[LDA] Cs₄SnO₄ in C2/m (remark: doubtful: it includes the strain energy of another functional's geometry): ΔEf = -1.69 eV per atom
[HSE06] K₂CAs₂ in C2/m: ΔEf = 0.00 eV per atom